Calculated properties

Compound	Symmetry	Case	Theory	Remark	Result
ZrPtZn₂	F4̄3m	(110) facet, film thickness 8.9 Å	PBEsol	-	work function 4.19 eV
Sc₂RhPd	P4/mmm	-	HSE06	-	density of states within about 0.2 eV of the Fermi level 0.400 states/eV per atom; mean Fermi velocity 6.270 10⁵ m/s
clausthalite (lead monoselenide)	-	point defect Pt_Pb, with 12.5% platinum	r²SCAN+rVV10	-	lattice constant a 6.094 Å; mean distance from the doped site to its 6 nearest neighbours 2.868 Å; change in volume per atom -2.274 %
Cd₃S₂Te	P3m1	point defect Cd_Te⁰, 24-atom supercell, referenced to the pure elements	PBEsol	-	defect formation energy 2.53 eV
Pt₈Pd	I4/mmm	(110) facet, film thickness 17.6 Å	BEEF-vdW	-	density of states within about 0.2 eV of the Fermi level 1.862 states/eV per atom
LaCo₂	P6/mmm	(112̄0) facet, film thickness 7.8 Å	PBEsol	-	mean distance to the nearest neighbour 2.433 Å; distance between the film's outermost nuclei 5.883 Å; shortest distance between two atoms 2.156 Å
TiNb	-	(110) film, about 14 Å thick, with Zn for the outermost Nb	HSE06	-	work function 3.51 eV
Ca₂AsH	P4/nmm	(100) facet, film thickness 10.9 Å	r²SCAN+D3(BJ)	-	electron affinity 1.58 eV
PtGaSi	P4/nmm	-	PET-OMat-S (machine-learned potential)	-	energy of formation -0.54 eV/atom
Ba₃CaMg₄Bi₈	I4mm	-	SevenNet-0 (machine-learned potential)	-	energy of formation -0.64 eV/atom
MgCdZn₂O₄	I4̄m2	-	PBEsol	-	shear modulus (Hill average) 68.84 GPa; Young's modulus (Hill average) 181.3 GPa; elastic constant C11 231.9 GPa; elastic constant C12 116.4 GPa; elastic constant C13 132.1 GPa
TaPt₂Ni	Pmmn	(100) facet, film thickness 6.6 Å	EAM (force field)	-	surface energy 2.05 J/m2
MgRh₂Si	P4/mmm	point defect Rh_Si⁰, 32 atoms per supercell	PBEsol	-	density of states within about 0.4 eV of the Fermi level 0.404 states/eV per atom
Bi₂STeI₂	-	point defect Se_I (site 2 of 2) in a sheet, 1 out of 12	PBEsol	-	substitution energy 1.47 eV
Be₂HgZn₃S₆	C2	(100) facet, film thickness 5.6 Å	sX-LDA	-	electron affinity 3.86 eV
Ag₅Cu₂	I4/mmm	point defect Agᵢ⁰, supercell of 35 atoms, under silver-rich conditions	vdW-DF-cx	doubtful: it includes the strain energy of another functional's geometry	defect formation energy 2.39 eV
HfZrTaSe₆	Cm	-	rVV10	-	density of states within about 0.4 eV of the Fermi level 0.375 states/eV per atom
NiAuSnSb	P3m1	(112̄0) facet, film thickness 6.2 Å	LDA	-	density of states within about 0.2 eV of the Fermi level 0.711 states/eV per atom
Rh₃Cu	P6̄m2	(112̄0) facet, film thickness 5.3 Å	PBEsol	-	density of states within about 0.2 eV of the Fermi level 1.777 states/eV per atom
FeSi	Pm-3m	Sb substituting for Si, 1 in 16	AM05	doubtful: it includes the strain energy of another functional's geometry	substitution energy 3.74 eV
HfTi₅AlC₃	R3m	-	PBEsol	-	density of states within about 0.4 eV of the Fermi level 0.510 states/eV per atom
ordered Sn₀.₂₅Ge₀.₆₈₇₅Si₀.₀₆₂₅	P3m1	point defect Vac_Sn⁰ (site 2 of 4), 48 atoms per supercell	OFR2	-	density of states within about 0.4 eV of the Fermi level 0.156 states/eV per atom
MnRhAs	P6₃mc	(112̄0) facet, film thickness 6.0 Å	PBEsol	-	density of states within about 0.2 eV of the Fermi level 0.585 states/eV per atom; spin polarisation near the Fermi level 2.05 %; largest spin moment on one atom 3.673 μB
ZnPbTi4N2	P-6m2	neutral Ti vacancy (site 1 of 2), 32-atom cell	BEEF-vdW	-	density of states within about 0.4 eV of the Fermi level 0.628 states/eV per atom